Q: What does DFT-r2SCAN give for the (114) surface plane of La3Cu4Sn4 intermetallic in Immm (remark: perhaps lowered by a distortion)?
A: The specific surface energy is 0.94 J/m².

Q: What does DFT-r2SCAN give for the HeCa3Al2O6 (101) surface in I4/mmm?
A: The specific surface energy is 0.89 J/m².

Q: What does DFT-r2SCAN give for the (001) surface of Ca7Sc16TiSe32 in C2/m (remark: may be polar)?
A: The specific surface energy is 0.56 J/m².

Task: estimate the DFT-r2SCAN result for the Cd3K2GeP4 (111) surface in Cm.
Answer: specific surface energy 0.28 J/m²